Computed values

Within r2SCAN, SrIrGe3(101) surface in I4mm (outermost layer Ge, subsurface Ge and Ir) is found to have an E_vac − EF of 4.6 eV. Within r2SCAN, Nb4GaC3(0001) surface in P63/mmc (outermost layer Ga, subsurface Nb) is found to have an E_vac − EF of 4.3 eV. nickel monophosphide(100) surface in Cmc21 (outermost layer NiP, subsurface Ni) was studied in r2SCAN, where its E_vac − EF equals 5.2 eV. Pt8In2As(100) surface in P4/mmm (outermost layer Pt3In2, subsurface Pt5As) was studied in r2SCAN, where its E_vac − EF equals 4.5 eV. The (111) surface of TmZn in Pm-3m (ending in half a plane of Zn over Tm) was studied in r2SCAN, where its E_vac − EF equals 3.4 eV. CrB-type YCo(001) surface (outermost layer YCo, subsurface YCo) was studied in r2SCAN, where its E_vac − EF equals 3.2 eV. Within r2SCAN, the (10-11) surface of CoNb4S8 in P63/mmc (ending in 2 S over Co, 2 S, 2 S and 4 Nb) is found to have an E_vac − EF of 5.8 eV. Y3Pd20P6(100) surface in Fm-3m (outermost layer YPd4P4, subsurface 4 Pd) was studied in r2SCAN, where its E_vac − EF equals 4.4 eV. Within r2SCAN, Zr5Pb3Se(10-10) surface in P63/mcm (outermost layer Pb, subsurface Zr) is found to have an E_vac − EF of 4.3 eV. rock-salt titanium(IV) carbide(110) surface (outermost layer a half layer of TiC, subsurface TiC) was studied in r2SCAN, where its E_vac − EF equals 4.2 eV. When it is measured, the work function is 3.7 eV ((110) face). Within r2SCAN, Ni7Ir(110) surface in Fm-3m (outermost layer Ni3Ir, subsurface 4 Ni) is found to have an E_vac − EF of 4.4 eV. BaBi3(110) surface in Pm-3m (outermost layer 2 Bi, subsurface BaBi) was studied in r²SCAN+rVV10, where its E_vac − EF equals 4.0 eV. Zr4NiP(100) surface in P4/mcc (outermost layer a half layer of P, subsurface Zr) was studied in r2SCAN, where its E_vac − EF equals 3.9 eV. ZrCo3B2(10-11) surface in R-3m (outermost layer 2 B, subsurface Zr) was studied in r2SCAN, where its E_vac − EF equals 4.6 eV. uranium diarsenide(001) surface in P4/nmm (outermost layer As, subsurface U) was studied in r2SCAN, where its E_vac − EF equals 4.9 eV. Mg2Au(001) surface in Pnma (outermost layer Mg, subsurface Au) was studied in r2SCAN, where its E_vac − EF equals 3.7 eV. Mg2PdIn(102) surface in P4/mmm (outermost layer Mg, subsurface PdIn) was studied in r2SCAN, where its E_vac − EF equals 4.0 eV. The (101) surface of MgBeSi2P4 in I-4 (ending in P over Be) was studied in r2SCAN, where its E_vac − EF equals 5.6 eV. The (001) surface of Sr5Cd2Sb5F in Cmcm (ending in half a plane of Sr over Cd) was studied in r²SCAN+rVV10, where its E_vac − EF equals 2.8 eV. Within r2SCAN, Hf3Zr3GaSb2(11-20) surface in P-62m (outermost layer 2 Hf, subsurface GaSb2) is found to have an E_vac − EF of 3.3 eV. Ni4Ge3Si(100) surface in P21/m (outermost layer GeSi, subsurface 4 Ni) was studied in r2SCAN, where its E_vac − EF equals 4.9 eV. The (001) surface of LaRh2Ga2 in P4/nmm (ending in half a plane of La over Ga) was studied in r2SCAN, where its E_vac − EF equals 2.9 eV. Sc3Ti5N8(0001) surface in R-3m (outermost layer 4 N, subsurface 4 Ti) was studied in r2SCAN, where its E_vac − EF equals 7.1 eV. Within r2SCAN, the (10-10) surface of TbAuIn in P-62m (ending in In over Au) is found to have an E_vac − EF of 4.4 eV. Within r2SCAN, GdSnO(100) surface in P4/nmm (outermost layer a half layer of GdSnO, subsurface GdSnO) is found to have an E_vac − EF of 3.3 eV. MgCr3(SO4)6(0001) surface in R3 (outermost layer 3 O, subsurface 3 O and 3 S) was studied in r2SCAN, where its E_vac − EF equals 9.0 eV. O3-type sodium titanium disulfide(10-11) surface (outermost layer a half layer of Na, subsurface S) was studied in r2SCAN, where its E_vac − EF equals 3.2 eV. CsCl-type YbCd(100) surface (outermost layer Yb, subsurface Cd) was studied in r2SCAN, where its E_vac − EF equals 3.0 eV. The (100) surface of Y5Cu3 in P4/mmm (ending in 2 Y (out of Y2Cu2) over Y3Cu) was studied in r2SCAN, where its E_vac − EF equals 3.3 eV. Within r2SCAN, Nb6SbTe(111) surface in Pm-3 (outermost layer a half layer of Sb, subsurface 3 Nb) is found to have an E_vac − EF of 3.8 eV. Within r2SCAN, the (10-11) surface of Hf4C3N in R-3m (ending in half a plane of N over Hf) is found to have an E_vac − EF of 4.4 eV. Sc3AsSe2(011) surface in Immm (outermost layer a half layer of Sc, subsurface Se, Sc and As) was studied in r2SCAN, where its E_vac − EF equals 2.4 eV.